Formula	Space group	Theory	Bulk modulus [GPa]
monoclinic Ag4Zn4Pt	Cm	PET-OMat-S (machine-learned potential)	91
orthorhombic CoRhMoTa	Fmmm	PET-OMat-S (machine-learned potential)	239
rhombohedral Cu4Ag3	R-3m	PBEsol	140
triclinic Ag2Ge4As3P3	P1	SevenNet-0 (machine-learned potential)	49
orthorhombic PtCuNb16	Cmmm	PET-OMat-S (machine-learned potential)	174
CsNaHgTe2	I-4m2	SevenNet-l3i5 (machine-learned potential)	16
tetragonal Mo2WTa	P4/mmm	PET-MAD-S 1.6 (machine-learned potential)	198
orthorhombic Al8Ni2Rh4RuIr	Imm2	MACE-MPA-0 (machine-learned potential)	200